{"compound": "rhombohedral CaMgGe₂Si₂", "space_group": "R3m", "system": "uniaxial [1-100] strain of -4.5%, laterally clamped", "method": "r²SCAN", "density of states within about 0.2 eV of the Fermi level [states/eV per atom]": 0.164}
{"compound": "GeC", "space_group": "Pm", "system": "-0.5% uniaxial strain along [100]", "method": "PBE", "density of states within about 0.2 eV of the Fermi level [states/eV per atom]": 0.232}
{"compound": "PtSTe", "system": "two-dimensional structure", "method": "r²SCAN", "density of states within about 0.2 eV of the Fermi level [states/eV per atom]": 0.914}
{"compound": "trigonal Au₂CuSn", "space_group": "P3m1", "method": "r²SCAN", "density of states within about 0.2 eV of the Fermi level [states/eV per atom]": 0.371}
{"compound": "monoclinic TiPtNi₂Si₄", "space_group": "Pm", "system": "(001)-plane biaxial strain: +1.6%", "method": "PBEsol", "density of states within about 0.2 eV of the Fermi level [states/eV per atom]": 0.361}
{"compound": "tetragonal IrPtAl₂", "space_group": "P4/mmm", "system": "(001)-plane biaxial strain: +3%", "method": "revTPSS", "density of states within about 0.2 eV of the Fermi level [states/eV per atom]": 0.293}
{"compound": "cubic MnCo₃", "space_group": "Pm-3m", "method": "PW91", "remark": "doubtful", "density of states within about 0.2 eV of the Fermi level [states/eV per atom]": 2.011, "mean Fermi velocity [10⁵ m/s]": 2.109}
{"compound": "orthorhombic Ag₅CuGaSn", "space_group": "Pmm2", "system": "at 5 GPa", "method": "revPBE", "density of states within about 0.2 eV of the Fermi level [states/eV per atom]": 0.270}
{"compound": "monoclinic RuRh", "space_group": "C2", "system": "at 16 GPa", "method": "r²SCAN", "density of states within about 0.2 eV of the Fermi level [states/eV per atom]": 0.856}
{"compound": "monoclinic IrPtSi₂", "space_group": "P2₁/m", "system": "(001)-plane biaxial strain: +0.75%", "method": "PBE", "density of states within about 0.2 eV of the Fermi level [states/eV per atom]": 0.140, "energy relative to the unstrained cell [meV/atom]": 1.792, "mean in-plane stress, positive in tension [GPa]": 2.572}
{"compound": "CuInO2", "space_group": "P4mm", "method": "LDA+U", "density of states within about 0.2 eV of the Fermi level [states/eV per atom]": 0.256, "mean Fermi velocity [10⁵ m/s]": 6.086}
{"compound": "trigonal AuBiSn₂", "space_group": "P-3m1", "method": "PBEsol", "density of states within about 0.2 eV of the Fermi level [states/eV per atom]": 0.465, "mean Fermi velocity [10⁵ m/s]": 9.435}
{"compound": "zinc-blende SnGe", "method": "PBE", "density of states within about 0.2 eV of the Fermi level [states/eV per atom]": 0.059, "energy relative to the Imm2 structure [meV/atom]": -33.82}
{"compound": "trigonal Y₂Au₂MgSn", "space_group": "P3m1", "method": "r²SCAN", "density of states within about 0.2 eV of the Fermi level [states/eV per atom]": 0.710}
{"compound": "monoclinic WMoP₃As", "space_group": "Cm", "method": "BLYP", "density of states within about 0.2 eV of the Fermi level [states/eV per atom]": 0.200}
{"compound": "hexagonal LiMgSn", "space_group": "P6₃/mmc", "method": "r2SCAN+SOC", "density of states within about 0.2 eV of the Fermi level [states/eV per atom]": 0.335}